Computed values

AmN in Fm-3m
functional: r2SCAN
bulk modulus: 152 GPa

MgHf4Nb6Sn4C8 in P2/m, (001) surface
functional: r2SCAN
surface energy: 0.7 J/m2